Simulation summary

Q: What does rev-vdW-DF2//r²SCAN+rVV10 give for the removal of one surface atom as SiCl(g) on H-passivated Si(110) (one H per top Si atom) in which 4.8 H/nm² have been swapped for Cl (1.25 nm² surface cell) (remark: not checked against measurements; an upper bound)?
A: The E_rem, lowest value among the sites found, any ligands sourced from the surface is 5.04 eV.

Q: What does rev-vdW-DF2//r²SCAN+rVV10 give for the removal of one surface atom as GeF4(g) on initially bare Si0.5Ge0.5(100), with buckled dimers (p(2×2)), after adsorbing 13.1 F per nm² (1.23 nm² surface cell) (remark: not checked against measurements; a rebuilt layer, which a real surface needn't reach; an upper bound; one random arrangement of the alloy)?
A: The E_rem, lowest value among the sites found, any ligands sourced from the surface is 4.60 eV.

Q: What does RPBE//r²SCAN+rVV10 give for the removal of one surface atom as CuH(g) on Cu(110) + 8.4 H/nm² (adsorbed on the bare surface) (0.72 nm² surface cell) (remark: not checked against measurements; an upper bound)?
A: The E_rem, lowest value among the sites found, any ligands sourced from the surface is 2.63 eV.

Q: What does RPBE//r²SCAN+rVV10 give for the removal of one surface atom as Al(g) on Al(111) + 7.3 N/nm² (adsorbed on the bare surface) (0.83 nm² surface cell) (remark: not checked against measurements; a rebuilt layer, which a real surface needn't reach; an upper bound)?
A: The E_rem, lowest value among the sites found, any ligands sourced from the surface is 3.38 eV.

Q: What does r²SCAN+rVV10 give for the removal of one surface atom as H2O(g) on initially bare amorphous HfO2 surface at an adsorbed HBr coverage of 7.5 nm⁻² (1.20 nm² surface cell) (remark: not checked against measurements; a rebuilt layer, which a real surface needn't reach; an upper bound; one patch of a glass that a learned potential made)?
A: The E_rem, lowest value among the sites found, any ligands sourced from the surface is 1.46 eV.